Calculated properties

Q: What does r²SCAN give for monoclinic LaScMn₂Si₂C (Cm, No. 8)?
A: The E_f is -0.52 eV atom⁻¹.